Calculated properties

Crystal  Symmetry  System  Functional  Surface energy σ [J/m2]
(211)-oriented AlRuY2 surface  Fm-3m  -  r²SCAN  1.29
(110)-oriented Ru2Ni13Y3 surface  Cmmm  -  r²SCAN  2.05
(100)-oriented CdHgK2F6 surface  P21/c  -  r2SCAN+rVV10  0.52
(102)-oriented CuNi2Si surface  P4/mmm  no spin  r²SCAN  1.62
(100)-oriented Cd2HgNa2Te4 surface  C2/c  -  r²SCAN  0.23
(118)-oriented GaZr3 surface  Pmma  -  r²SCAN  1.69
Cu27Se16  Pmm2  (110) surface  r²SCAN  0.40
(0001)-oriented Ga2Zr surface  P63/mmc  -  r²SCAN  1.34